When tetragonal Sc5MnPd4 in P4/mmm (spin polarisation off) is calculated with HSE06 hybrid DFT (remark: doubtful: it includes the strain energy of another functional's geometry), the energy relative to the ferromagnetic start is 1207 meV per Mn atom.
When MnF3 in Pm-3m (no spin) is calculated with DFT-LDA (remark: doubtful: it includes the strain energy of another functional's geometry), the energy relative to the ferromagnetic start is 1474 meV per Mn atom.
We ran OFR2 on orthorhombic Mn3NP in Cmcm (alternating spin-up and spin-down (100) planes) (remark: doubtful: it includes the strain energy of another functional's geometry) and found that its energy relative to the ferromagnetic start is 12.60 meV per Mn atom.
When trigonal InMnGaCl6 in P312 (spin polarisation off) is calculated with AM05 (remark: doubtful: it includes the strain energy of another functional's geometry), the energy relative to the ferromagnetic start is 1760 meV per Mn atom.